Computed values

## trigonal InGa5P6 (P3m1)
SevenNet-l3i5+D3(BJ) (machine-learned potential) results
stiffness matrix element C44: 28.79 GPa

## rhombohedral BiSbSTe2 (R3m)
MACE-MPA-0+D3(BJ) (machine-learned potential) results
stiffness matrix element C44: 23.12 GPa
Voigt-Reuss-Hill Poisson ratio ν_VRH: 0.268

## rhombohedral ordered InAs0.6Sb0.4 (R3m)
MACE-MPA-0+D3(BJ) (machine-learned potential) results
stiffness matrix element C44: 14.92 GPa

## scheelite-type BaWO4 (I41/a)
PET-OMat-S (machine-learned potential) results
stiffness matrix element C44: 23.00 GPa
Voigt-Reuss-Hill Poisson ratio ν_VRH: 0.316
longitudinal wave velocity of the polycrystalline aggregate: 3.740 km/s
shear sound speed (polycrystalline): 1.941 km/s
Debye temperature from elastic constants: 248.2 K